Calculated properties

RPBE on rescaled r2SCAN geometries run on tetragonal Mo1 Si2 (I4/mmm), free-standing (110) nanofilm (thickness 1.13 nm), 5-atomic-layer-thick film finished: density of states at the Fermi level = 0.315 states/(eV atom)
r2SCAN+rVV10//rev-vdW-DF2 run on reaction Ru(C6H6)* + O* → Ru* + cyclo[CH(O)CHCHCHCHCH]* on Ru(10-15) (remark: this method puts whole depositions too far uphill) finished: reaction energy at infinite separation of the adsorbed species = 1.65 eV
PBE0-D3(BJ)//ωB97X-D3(BJ) run on the gas-phase ion-pair formation e⁻ + ZnHMe → ZnMe⁺ + H⁻ + e⁻ (remark: not checked against measurements) finished: thermodynamic threshold energy at 0 K = 9.95 eV
HSE06 on r2SCAN geometries run on amorphous InGaZnO4 quenched at 3 K/ps, O atom (bonded to 1 In and 2 Ga; 1.71 Å from the defect) at interstitial H (charge +1; as a hydroxyl; nearest metals Zn at 2.4 Å, Zn at 2.4 Å, In at 2.5 Å, Ga at 2.6 Å and Ga at 2.9 Å) (remark: such values missed their lab check; a learned potential made the glass; includes a lasting rearrangement of the glass) finished: ¹⁷O QCC (C_Q) = 4.39 MHz
r2SCAN+rVV10 run on hydroxylated wurtzite ZnO(0001), with 5.6 bridging OH per nm², after adsorbing 7.4 HF per nm², 1.08 nm² cell (remark: a rebuilt layer, which a real surface needn't reach; the polar slab has an unscreened field) finished: avg. Bader partial charge, added H on 1 O = 0.65 e, r(H-O), average bond length for added H atoms bonded to 1 O = 0.983 Å
RPBE run on F at the Σ75 (3 -4 0)/(2 -11 10) 52.2° asymmetric GB in CsCl-type NiAl, lowest arrangement found, 3.25 solute atoms per nm² (remark: not checked against measurements; the solute changed the boundary's structure; a lower structure may exist) finished: ⟨E_seg⟩ per solute atom (from its most stable bulk NiAl site, negative if bound) = -3.19 eV
r2SCAN+rVV10 run on single Ir atom adsorbed on Cu(100) finished: shortest distance to an Cu atom at the most stable adsorption site = 2.39 Å, height h at the preferred adsorption site, above the top atom of the clean surface = 1.55 Å, net Bader charge at the lowest-energy adsorption site = -0.51 e, magnitude of the Hirshfeld atomic spin population N↑ − N↓ of the adatom at the minimum-energy site = 0.55 μB
ωB97X-D3(BJ) run on gaseous MoF5(SMe), name: pentafluoro(methanethiolato)molybdenum finished: largest ∠F–Mo–S = 165 °
r2SCAN+rVV10 run on vacancy-compensated Sc-doped Hf0.5Zr0.5O2 (monoclinic, P21/c) with 6.25% Sc on cation sites and 1.56% vacancies on O sites, epitaxially strained to the (111) plane of the polar phase at 0% biaxial strain, in its own lowest-energy orientation, single Hf15Zr15Sc2O63 SQS (remark: the monoclinic phase is strongly distorted) finished: effective CN of O = 3.2, average length of bonds to O = 2.125 Å
PBEsol on HSE06 geometries run on tetragonal Hf1 O4 Si1 (I4_1/amd), Al(Si), charge 0, spin 1/2, about Cs symmetry, nucleus: Al with 4 O at 1.70 to 1.82 Å, part of the defect, 1.82 Å from the atom with the most spin (remark: a lower, rearranged state exists; the isotropic part lacks core polarization) finished: isotropic component of the aluminum-27 hyperfine interaction = -18.5 MHz, ²⁷Al dipolar hyperfine coupling b (A∥ = a_iso + 2b) = 0.76 MHz
DFT-PBEsol run on Al1 N1 (P6_3mc), ordered alloy with Y substituting for 1 of 2 Al atoms, wurtzite phase, neutral AlYN2 cell with P3m1 symmetry, Y ordered in complete (0001) layers finished: average cell edge a reduced to the host unit cell = 3.461 Å, average lattice constant ⟨c⟩ in terms of the host cell = 5.435 Å
DFT-r2SCAN run on amorphous In-Ga-Zn oxide (In:Ga:Zn = 2:3:1), O atom (bonded to 2 In, 1 Ga and 1 Zn; 2.88 Å from the defect) at interstitial H (charge -1; as a hydroxyl; nearest metals Ga at 2.4 Å, In at 2.6 Å, Ga at 2.6 Å, In at 3.0 Å and Zn at 3.1 Å) (remark: not checked against measurements; a learned potential made the glass; metals trap two of the electrons, and in HSE06 such forms are almost never as stable as charge +1; without the cell's charged background, about 0.2 eV higher per unit of positive charge; with the core hole its sign may differ) finished: O 1s XPS binding energy shift (initial-state approximation) referenced to the mean of all O sites in the defect-free film = 0.23 eV, O 1s BE shift (initial state only, same atom, defective minus pristine) = -0.01 eV
B2GP-PLYP-D3(BJ)//ωB97X-D3(BJ) run on gas-phase dissociative ionization e⁻ + Mo(NtBu)H → Mo(NtBu)⁺ + H + 2 e⁻ (remark: not checked against measurements; spin-contaminated) finished: thermodynamic threshold energy at 0 K = 8.92 eV
r2SCAN+rVV10 with HSE06 band edges run on In3AlAs4 (P-43m), Ni on Al's site, an ordered alloy (remark: this method missed its lab check on levels) finished: ZPL for capture of a valence-band hole (initial charge state -1) = 0.55 eV, structural relaxation energy after a defect of charge -1 captures a hole = 0.12 eV, ⟨ħω⟩ (h⁺ capture, initial q = -1) = 18 meV, lower-bound estimate of the Huang–Rhys parameter S for hole trapping in charge state -1 = 6.4, classical nonradiative hole-trapping barrier (defect charge -1 before capture) = 0.41 eV, full width at half maximum of the emission band at 300 K for hole capture at charge -1 = 0.19 eV
DFT-HSE06 run on As1 In1, Hf(In), chemical potentials referenced to the elemental phases (remark: a hybrid suits this metal reservoir poorly; not checked against measurements) finished: midgap formation energy = -0.47 eV, most stable charge state with the Fermi level at midgap = 1 e, defect formation energy of the +1 charge state for EF at the valence band edge = -0.69 eV
r2SCAN ΔSCF on r2SCAN+rVV10 geometries run on hydroxylated m-HfO2(-111) with terminal and bridging OH coverages of 2.3 and 2.3 nm⁻², surface Hf atom (bonded to 6 O, and to O of the adsorbate; 1.9 Å below the adsorbate-free surface's top heavy atom; one of 2 alike) beside intact adsorbed CoCp(CO)2, areal coverage of 0.76 per square nanometer (remark: its lab check passed, but had no case like this; a bond of the surface opens; less sure for a transition metal in a compound) finished: initial-state term of ΔEB(Hf 4f7/2) relative to the substrate line = 0.13 eV
rev-vdW-DF2 on r2SCAN+rVV10 geometries run on single Ti atom on free-standing graphene with a C monovacancy whose 3 edge atoms are substituted by N (remark: the same calculation in r2SCAN+rVV10 missed its lab check) finished: E_bind at the most favourable binding site, free-atom reference, positive when bound = 6.44 eV, transition-state energy for penetration relative to the free atom = -4.29 eV, energy at the most stable site relative to an adatom on the pristine sheet = -4.67 eV, saddle-point energy for permeation through the sheet, relative to an adatom on the pristine sheet = -2.53 eV
ωB97M-V//ωB97X-D3(BJ) run on gaseous CHF=CF, name: 1,2-difluorovinyl radical finished: carbon 2p content of the orbital vacated by vertical electron removal = 70 %, fluorine 2p content of the orbital vacated by vertical electron removal = 24 %, fraction of the vertically ionized orbital outside the occupied free-atom shells = 6 %, r_rms (ionized orbital, vertical ionization) = 1.3 Å
scalar-relativistic MP2 run on neutral F atom interacting with a neutral As atom in vacuum, state: lowest found, energy reference: free atoms (remark: not checked against measurements) finished: two-body interaction energy at 0.15 Å separation = 9933.2 eV, two-body interaction energy at 0.2 Å separation = 5700.9 eV, two-body interaction energy at 0.3 Å separation = 2420.2 eV, two-body interaction energy at 0.35 Å separation = 1636.8 eV, two-body interaction energy at 0.4 Å separation = 1140.5 eV, two-body interaction energy at 0.45 Å separation = 817.4 eV
HSE06 on r2SCAN+rVV10 geometries run on rock-salt GaN co-doped with 12.5 at.% Zn and 12.5 at.% Ti (cation basis), unstressed, disorder represented by a single Ga36Zn6Ti6N48 quasirandom cell (remark: the same calculation in r2SCAN+rVV10 missed its lab check) finished: energy referenced to the wurtzite polymorph = 697.4 meV per formula unit
DFT-r2SCAN run on quartz (SiO2) (P3_221), Ge(Si)-H(i) complex, q = +1 finished: ⟨q_Bader⟩ over 2 Si atoms at 3.8 Å from the defect centre = 3.25 e, net atomic charge from Bader analysis for one Si atom 3.9 Å from the center of the defect = 3.25 e
RPBE on rescaled rev-vdW-DF2 geometries run on single substitutional Cu impurity in the surface plane of Pd(100) (remark: the same calculation in rev-vdW-DF2 missed its lab check on pure metals) finished: energy to replace one palladium atom with copper using the elemental solids as reservoirs = -0.15 eV, ΔE_seg (this site minus the equivalent site at 3.9 Å depth) = 0.13 eV
DFT-HSE06 run on diamond cubic Si (Fd-3m), Al on Si's site next to interstitial C, charge 0, spin 1/2, about C2v symmetry, nucleus: Si with 4 Si at 2.34 to 2.36 Å, 5.26 Å from the atom with the most spin, mean of 4 alike (remark: the isotropic part lacks core polarization) finished: ²⁹Si isotropic hyperfine coupling constant = -11.5 MHz, ²⁹Si anisotropic hyperfine parameter b (with A∥ = a + 2b) = -1.45 MHz
DFT-r2SCAN run on In at the coincidence interface of Cu(111) with Ta-terminated WC-type TaN(0001), most stable interstitial site, one solute atom per 0.66 nm², matched at 4:3 surface cells, rotated by 30°, TaN strained by -0.6% and -0.6% (remark: not checked against measurements; an idealized interface, with no sites tried inside the TaN) finished: impurity segregation energy with respect to the substitutional position in bulk Cu (negative = attractive) = 1.22 eV
DFT-PBEsol run on baddeleyite (ZrO2), migration of the tungsten interstitial, path: the lowest for long-range travel along one line, charge +2 (remark: not checked against measurements) finished: diffusion energy barrier = 3.21 eV
LC-ωPBE-D3(BJ)/SMD//B3LYP-D4 run on the aqueous cleavage of the Si-C bond of Si(CH2SiH3)F2-CH2SiH3 (a cluster model of SiC or SiCO) by F⁻, 3 further explicit waters, etchant at 1 mol/L, associative path (remark: this method missed its lab check) finished: reactant-complex free energy at 25 °C, referenced to the free reactants = 34.6 kJ mol⁻¹, Gibbs energy of activation Δ‡G for TS1 measured from the isolated reactants (formation of the Si-F bond, 25 °C) = 42.0 kJ mol⁻¹, free energy of the adduct intermediate relative to the isolated reactants at 25 °C = 27.7 kJ mol⁻¹, Gibbs energy of the second transition state relative to the separated reactants (Si-O forms, Si-C breaks and H transfer, 25 °C) = 174.8 kJ/mol, relative free energy of the product complex (PC) at 25 °C, with the sum of the isolated reactants set to zero = -63.5 kJ mol⁻¹
r2SCAN+rVV10 run on lone iron adatom on Fe(100) (remark: this method missed its lab check on barriers) finished: energy barrier for the exchange mechanism with a surface atom = 1.439 eV
DD-r2SCAN + one-dimensional multiphonon theory with HSE06 coupling run on zinc-blende Si0.5Ge0.5, Co(i), ordered alloy, total magnetic moment 2 μB for q = +1 and 3 μB for q = 0 (remark: other routes probably dominate; such values missed their lab check badly, and real capture can be far faster) finished: direct nonradiative multiphonon electron capture cross section at T = 300 K, initial charge state +1 = 1.1e-16 cm²
DFT-HSE06 run on defect complex of an oxygen vacancy and an added hydrogen atom near the a-SiO2/a-InGaZnO4 heterointerface (model 2), 5.7 Å deep in a-SiO2, measured from interface 1 (remark: one site in one model; the passivant doesn't stay bonded at the defect; its depth differs with its charge) finished: integrated spin density in charge state +3 = 0.00 μB, shortest bond distance from the H atom, to a neighbouring O, charge state +3 = 0.972 Å, intrinsic atomic orbital (IAO) partial charge of H in charge state +3 = 0.41 e
HISS run on one N atom replacing one O atom in a-In2O3, fourfold oxygen site, In–O bonds of 2.15, 2.17, 2.20 and 2.33 Å before substitution, εF at the CBM, ½N2 and ½O2 as references (remark: a learned potential made the glass; not checked against measurements, and a related check on crystals missed; one site in one model) finished: formation energy of the defect in the +1 charge state = 5.89 eV, formation energy of the defect in the -1 charge state = 3.83 eV
r2SCAN+rVV10 run on single P atom adsorbed on Mo(110) finished: shortest distance to an Mo atom at the most stable adsorption site = 2.37 Å, height h at the preferred adsorption site, above the top atom of the clean surface = 1.70 Å, net Bader charge at the lowest-energy adsorption site = -0.83 e, magnitude of the Hirshfeld atomic spin population N↑ − N↓ of the adatom at the minimum-energy site = 0.00 μB
transition-state theory on r2SCAN+rVV10 run on borophosphosilicate glass with three B and two P to 14 Si (modelled as Si28B6P4O75), reaction P-O + NH3 → P-NH2 + H-O of one molecule with one P-O bond, at one 1.56 Å bond picked for a low transition state, with the attacked P bonded to 4 O, and the leaving O to 1 B and 1 P at an angle of 110° to the bond (remark: not checked against measurements; the glass is a bond-switching model; other bonds change too; the highest of 2 saddles; no tunnelling or back reaction) finished: log₁₀ A (pre-exponential factor A in s⁻¹, with zero-point correction, 25 °C) = 15.6, common logarithm of the rate constant in s⁻¹ at T = 400 °C, given a molecule neighboring the bond = 5.1, log₁₀ A (pre-exponential factor A in s⁻¹, with zero-point correction, 400 °C) = 14.3, common logarithm of the rate constant in s⁻¹ at T = 900 °C, given a molecule neighboring the bond = 8.7, log₁₀ A (pre-exponential factor A in s⁻¹, with zero-point correction, 900 °C) = 14.0